DD-PBE0 on HSE06 geometries run on gallium(III) phosphide, Sb_{Ga} defect, charge -1, spin 1/2, about C3v symmetry, nucleus: P with 3 Ga at 2.32 to 2.35 Å and 1 Sb at 2.59 Å, 2.59 Å from the atom with the most spin, mean of 3 alike (remark: the isotropic part lacks core polarization) finished: ³¹P isotropic hyperfine interaction a_iso = 4.26 MHz, anisotropic part of the ³¹P hyperfine tensor, (A∥ − a_iso)/2 = 17.5 MHz